monoclinic Sn2BiGaSe2S3 (space group Cm, No. 8), at the lattice parameters of Sn2BiSbSe2S3 | GGA-PBEsol | calculated band-gap energy 0.5 eV